DFT results

According to r2SCAN+U, orthorhombic AcScO3 (Pnma) (non-spin-polarized) has a mass per unit volume of 7.64 g/cm^3. At the DFT-r2SCAN level, tetragonal Pd3Ge (I-4) shows a volume per atom of 15.1 Å3/atom. When LiF (Fm-3m) is measured, the formation enthalpy is -147.45 kcal/mol (single crystal, 298.15 K). According to DFT-HSE06, hexagonal LiF (P63/mmc) has a heat of formation of -2.96 eV per atom. In the lab, YbI2 (P-3m1) shows a density of 5.8 g/cm³ (hexagonal). According to DFT-PBE, CdI2-type YbI2 has a mass per unit volume of 5.12 g/cm^3 and a crystal binding energy relative to isolated atoms of 2.96 eV per atom. At the DFT-r2SCAN level, tetragonal MgFeCrO4 (P4122) shows a theoretical VBM–CBM gap of 1.30 eV. At the optB86b-vdW level, 3R-TaSe2 shows a theoretical isolated monolayer bandgap of 0.00 eV. According to DFT-PBE, barium monoferrite (BaFe2S4) (I4/m) has a largest atom-resolved magnetic moment of 2.47 Bohr magnetons, a Js of 0.00 T and an energy of the lowest non-ferromagnetic order relative to the ferromagnetic state of -262 meV per magnetic atom. At the a learned potential, on a structure that the potential relaxed and DFT didn't level, triclinic Na3MgNbO5 (P-1) shows a MLIP-relaxed volume (no DFT relaxation) of 11.17 Å3/atom, a formation energy from a machine-learning potential on its own relaxed structure without DFT relaxation of -2.546 eV per atom and a MLP-predicted formation energy with respect to competing phases for a structure relaxed by the MLP only, without DFT of 40 meV per atom. According to r2SCAN+rVV10, RbNi4O8 (P21/m) has a volume per atom of 11.4 Å3/atom. According to DFT-HSE06, triclinic Li2LuYO4 (P-1) has a heat of formation of -2.99 eV per atom. At the DFT-r2SCAN level, trigonal Mg5Hg3F12 (P-31m) shows a volume per atom of 16.6 Å3/atom. According to DFT-HSE06, orthorhombic K2PtAs2 (Cmcm) has a theoretical VBM–CBM gap of 0.85 eV.